Calculated properties

* Cd3Pb3S5Se in P1, No. 1, neutral selenium interstitial (Se_i), 24-atom cell: DD-r2SCANH calculated widest gap near the Fermi level 1.645 eV, calculated gap between filled and empty levels 1.645 eV
* Ag2SiS3 in P21/c, No. 14, antimony substituting for sulfur (Sb_S) (site 3 of 3), 1 in 12: vdW-DF2 calculated widest gap near the Fermi level 0.771 eV, calculated gap between filled and empty levels 0.000 eV
* CoB2SnO6 in R-3, No. 148, nitrogen substituting for oxygen (N_O), 1 in 18: HSE (remark: doubtful) calculated widest gap near the Fermi level 2.595 eV
* GaInCdO4 in Cm, No. 8: B1WC calculated widest gap near the Fermi level 1.780 eV, calculated gap between filled and empty levels 1.780 eV